{"formula": "O-covered Ir(111) (0.25 ML, fcc sites, 2×2)", "case": "Cl atom (bonded to Si, and to Ir of the surface) of intact adsorbed SiMe2Cl2, adsorbed at an areal density of 0.98/nm²", "xc": "RPBE ΔSCF on r2SCAN+rVV10 geometries", "remark": "not checked against measurements; at best metastable, as a reacted form is lower", "core-level Cl 2p3/2 binding-energy shift (relative to Cl bonded to Si in gaseous SiMe2Cl2, after adding the adsorbate-free surface's work function) [eV]": -0.94}